First-principles data

In substituted for Al at the (211) twin boundary of θ-phase CuAl₂, one solute atom per 0.74 nm² by PBEsol (remark: not checked against measurements) -> minimum segregation energy over all sites, relative to a substitutional site in bulk CuAl₂ (negative if bound) -0.18 eV